Computed values

Formula, Space group, Case, Functional, Remark, Result
calcite-type GaBO3, -, -, r²SCAN, -, LTC in the direction of easiest heat flow at 300 K from the phonon Boltzmann equation at the r2SCAN level 17.48 W m⁻¹ K⁻¹
(111) pyrochlore Ce2Zr2O7 surface, -, -, r²SCAN, may be polar, E_surf 1.18 J m-2
triclinic PtTiO3, "P-1, No. 2", -, r2SCAN+U, -, ρ_calc 8.01 g/cm³; energy relative to competing phases 214 meV atom⁻¹
rhombohedral La2PSe, "R-3m, No. 166", -, "r2SCAN, for the best-conducting or the mean polarisation", -, E_pl of the lowest plasmon mode (best-conducting or average polarization) 1.52 eV
triclinic Bi2FeGaO6, "P1, No. 1", -, "r2SCAN+U, quasi-harmonic to first order", -, "mean linear thermal expansivity α (r2SCAN+U, T = 300 K) 2.0 ppm/°C; mean linear thermal expansion coefficient from 300 to 1000 K calculated with r2SCAN+U 3.1 ppm/°C; mean Grüneisen coefficient at 300 K using Hubbard-corrected r2SCAN 0.19; (∂p/∂T)_V (300 K, r2SCAN+U) 0.46 MPa/K"
rhombohedral HgCd4Te5, "R3m, No. 160", temperature: 300, Boltzmann equation in the hybrid HSE06, -, "orientationally averaged κ_ph at T = 300 K from the BTE with HSE06 force constants 2.41 W m⁻¹ K⁻¹; lattice thermal conductivity along the least conductive direction at 300 K (BTE, HSE06) 1.98 W m⁻¹ K⁻¹; max-to-min anisotropy ratio of the phonon thermal conductivity at 300 K from HSE06 BTE calculations 1.33; avg. phonon linewidth/frequency (300 K, BTE, HSE06) 3.37 %; proportion of lattice thermal conductivity due to interband phonon tunnelling at 300 K (Boltzmann transport, HSE06) 3.89 %"
monoclinic CsAg(NO3)2, "C2/m, No. 12", -, r2SCAN+rVV10, -, G 8 GPa; elastic modulus 23 GPa
tetragonal Y2Hf2O5S2, "I4/mmm, No. 139", -, r²SCAN, -, G 58 GPa; elastic modulus 154 GPa
CoGa3, P42/mnm, -, r²SCAN, -, bulk elastic modulus 114 GPa
(110) orthorhombic NbSiO4 surface, "Pmmn, No. 59", -, r²SCAN, -, E_surf 1.20 J m-2
orthorhombic Al5As3Se3, "Pmm2, No. 25", -, "a thermal average over PBEsol's bands (fitted to HSE06's, with spin-orbit coupling)", -, conductivity effective mass of holes from the HSE06 band structure 1.092 m₀
MgTiMoSe4, Cm, -, r²SCAN, -, formation energy from the elements -1.05 eV/atom